Calculated properties

r2SCAN on HSE06 geometries predicts that N on O's site next to Si on La's site in hexagonal La2O3 (space group P-3m1) (charge +1, spin 1/2, on the O site with 6 La at a mean 2.73 Å, about Cs symmetry) (remark: this charge is never the stable one) has a net unpaired spin on all lanthanum atoms combined of 0.05 electrons, a net unpaired spin on all nitrogen atoms combined of 0.87 electrons, a net unpaired spin on all oxygen atoms combined of 0.08 electrons and a net unpaired spin on all silicon atoms combined of 0.00 electrons.